Computed values

RuIr3Ga4 in Pmmm by r2SCAN meta-GGA => modulus of rigidity 98.9 GPa, elastic modulus (E) 261 GPa, Poisson's ratio ν 0.32, density 14.5 g/cm3, K 243 GPa, elastic anisotropy index Aᵁ 0.06
Ti-Fe-Rh compound Ti3Fe2Rh in P4/mmm, No. 123 by r2SCAN meta-GGA => modulus of rigidity 81.5 GPa, elastic modulus (E) 208 GPa, Poisson's ratio ν 0.28, density 7.21 g/cm3, K 156 GPa, elastic anisotropy index Aᵁ 0.14
Bi2GeS4 in Pnma, No. 62 by r2SCAN+rVV10 => modulus of rigidity 16.8 GPa, elastic modulus (E) 41.4 GPa, Poisson's ratio ν 0.23, density 5.98 g/cm3, K 21.2 GPa, elastic anisotropy index Aᵁ 1.1
Ru-Rh-Pt compound Ru2RhPt in P4mm, No. 99 by r2SCAN meta-GGA => modulus of rigidity 171 GPa, elastic modulus (E) 432 GPa, Poisson's ratio ν 0.26, density 14.8 g/cm3, K 304 GPa, elastic anisotropy index Aᵁ 0.26
La4Ca2Sb3N2 in I4/mmm, No. 139 by r2SCAN+rVV10 => modulus of rigidity 31.9 GPa, elastic modulus (E) 81.6 GPa, Poisson's ratio ν 0.28, density 5.48 g/cm3, K 61.6 GPa, elastic anisotropy index Aᵁ 0.17
Li-Zr-Co-Sn compound LiZrCoSn in F-43m, No. 216 by r2SCAN meta-GGA => modulus of rigidity 81.0 GPa, elastic modulus (E) 200 GPa, Poisson's ratio ν 0.24, density 7.46 g/cm3, K 127 GPa, elastic anisotropy index Aᵁ 0.04
vanadium chromium aluminum carbide VCrAlC in P-3m1, No. 164 by r2SCAN meta-GGA => modulus of rigidity 130 GPa, elastic modulus (E) 308 GPa, Poisson's ratio ν 0.18, density 5.08 g/cm3, K 162 GPa, elastic anisotropy index Aᵁ 0.02; vs observed: VCrAlC (MAX 211, P63/mmc): bulk modulus 219 GPa (anvil cell compression)
ScRuRhSb in F-43m by r2SCAN meta-GGA => modulus of rigidity 60.5 GPa, elastic modulus (E) 163 GPa, Poisson's ratio ν 0.35, density 9.41 g/cm3, K 180 GPa, elastic anisotropy index Aᵁ 1.0
rubidium thallium gallium fluoride RbTl2Ga3F12 in R-3m, No. 166 by r2SCAN meta-GGA => modulus of rigidity 16.0 GPa, elastic modulus (E) 41.8 GPa, Poisson's ratio ν 0.31, density 5.51 g/cm3, K 31.9 GPa, elastic anisotropy index Aᵁ 3.3
CaLa3S4 in Cmmm by r2SCAN meta-GGA => modulus of rigidity 43.4 GPa, elastic modulus (E) 110 GPa, Poisson's ratio ν 0.27, density 4.87 g/cm3, K 77.8 GPa, elastic anisotropy index Aᵁ 1.5
LiRbSeO4 in P6_3, No. 173 by r2SCAN meta-GGA => modulus of rigidity 16.5 GPa, elastic modulus (E) 42.7 GPa, Poisson's ratio ν 0.29, density 3.38 g/cm3, K 33.7 GPa, elastic anisotropy index Aᵁ 0.64
Sc-Pd-In compound ScPd2In3 in Pmc2_1, No. 26 by r2SCAN meta-GGA => modulus of rigidity 29.0 GPa, elastic modulus (E) 79.2 GPa, Poisson's ratio ν 0.36, density 8.36 g/cm3, K 97.2 GPa, elastic anisotropy index Aᵁ 1.3